When MgZrBi2 [R-3m, #166] is calculated with MACE-MPA-0 (machine-learned potential), the K_0 is 51 GPa.